amorphous form of InGaZnO4, Zn atom (with a share of the trapped electrons; neighbours O at 1.97, 2.04 and 2.12 Å; nearest metal Ga at 2.42 Å; 1.68 Å from the defect) at an O vacancy (charge 0; the missing O was bonded to 1 In, 1 Ga and 1 Zn; nearest metals Zn at 1.7 Å, Ga at 1.7 Å, In at 2.5 Å, Ga at 2.6 Å and In at 2.9 Å) by r2SCAN (remark: not checked against measurements; a learned potential made the glass; includes a lasting rearrangement of the glass; with the core hole its sign may differ) => Zn 1s binding energy shift in the initial-state approximation, relative to the Zn mean in the pristine film 0.41 eV, initial-state zinc 1s core-electron binding energy minus that of the same atom without the defect 0.29 eV